LDA run on planar-constrained hexagonal h-GaN with 25% of the cations replaced by Be and 25% by Ge, stress-free, one quasi-random Ga24Be12Ge12N48 cell (remark: not checked against measurements) finished: lattice constant a = 3.144 Å, lattice constant c = 4.740 Å
CCSD(T)//ωB97X-D3(BJ) run on formation of SiHBrClSiBr3 from SiBr4 and SiHCl via gas-phase insertion finished: reaction enthalpy at 298 K = -199.8 kJ/mol
HSE06-D3(BJ)//r2SCAN+rVV10 run on pristine bixbyite In2O3(111), etch step *InCl + HCl(g) → *InCl-Cl + H (on 1 O) (HCl splitting its H-Cl bond; once the site has reacted with 1 HCl), 1.78 nm² cell finished: calculated gap of the thin slab with its surface states (before the step) = 2.38 eV, highest occupied level of the slab (before the step, relative to vacuum) = -7.20 eV, lowest unoccupied level of the slab (before the step, relative to vacuum) = -4.82 eV
r²SCAN run on ordered Sc0.125Al0.875N in Cm, manganese-for-scandium substitution, an ordered alloy finished: distance from the Mn atom to its nearest neighbour, N (charge +2) = 1.81 Å, displacement of the Mn atom from the lattice site (charge +2) = 0.03 Å, distance from the Mn atom to its nearest neighbour, N (charge -1) = 2.04 Å, displacement of the Mn atom from the lattice site (charge -1) = 0.07 Å
HSE06 ΔSCF on r2SCAN+rVV10 geometries run on hydroxylated rutile SnO2(110) with terminal OH groups at 4.7 per nm² and bridging OH groups at 4.7 per nm², C atom (in C2H6In; bonded to 3 H and In; one of 2 alike) of the adsorbed product of the step O-H* + InMe3 → O-InMe2* + CH4, coverage 0.78 per nm² (remark: not checked against measurements; the product may have lower forms) finished: core-level C 1s binding-energy shift (relative to C bonded to 3 H and In in gaseous InMe3) = -0.55 eV
RPBE on rescaled r2SCAN geometries run on Pt2Al3 in P-3m1, freestanding 0.58-nm-diameter nanowire oriented along the [2-1-10] direction, 7 atoms per repeat, as Al4Pt3 (remark: not checked against measurements) finished: excess energy over the bulk crystal (0 K, surplus atoms referred to Pt metal) = 1.015 eV/atom, excess energy per nominal surface area (0 K, surplus atoms referred to Pt metal) = 1.44 J/m²
rev-vdW-DF2 run on bare Cu(100), ordered monolayer of the carboxylic acid C7H5F9O2 (R-COOH → RCOO* + ½ H2, R = 1H,1H,2H,2H-perfluorohexyl), 3.16 molecules per nm², 1 per cell (remark: not checked against measurements) finished: reaction energy per molecule (from the uncoated surface and the gas, negative if favourable) = -1.28 eV, reaction energy per area (from the uncoated surface and the gas, negative if favourable) = -4.0 eV/nm², work function of the uncoated surface = 4.81 eV
binary-encounter-Bethe (BEB) theory on G0W0 levels//ωB97X-D3(BJ) run on gaseous Zr(OMe)4(CO), name: carbonyltetramethoxozirconium (remark: not checked against measurements) finished: electron-impact ionization rate coefficient (Maxwellian electrons, kT = 2 eV) = 6e-16 m³/s, electron-impact ionization rate coefficient (Maxwellian electrons, kT = 3 eV) = 4.9e-15 m³/s, electron-impact ionization rate coefficient (Maxwellian electrons, kT = 5 eV) = 3.3e-14 m³/s, electron-impact ionization rate coefficient (Maxwellian electrons, kT = 10 eV) = 1.8e-13 m³/s